Formula	Symmetry	Method	Result
AlPuF6	Fm-3m	r2SCAN+U	Bader volume averaged over Al sites 3.0 Å^3; Bader volume averaged over Pu sites 19.6 Å^3; Bader volume averaged over F sites 16.5 Å^3
Co2PS3	P21	r²SCAN	Bader volume averaged over Co sites 9.7 Å^3; Bader volume averaged over P sites 14.5 Å^3; Bader volume averaged over S sites 15.9 Å^3